compound & symmetry & case & method & remark & ionization potential [eV] \\
\hline
La-Ag-Pb compound LaAgPb & P6$_{3}$mc & (11-20) face, film thickness 4.9 Å & HSE & - & 3.98 \\
Al2BAs3 & Imm2 & (010) surface, 11.4 Å film & LAK & - & 4.88 \\
Bi$_{2}$Se$_{2}$Te & - & S$_{Se}$ (6-fold site) in a sheet, 1/14 substitution & HSE & doubtful & 5.90 \\
K2CdSiTe4 & - & (100) film, about 13 Å thick (on the ordered crystal's own axes), with Se for the outermost Te & HSE & - & 5.77 \\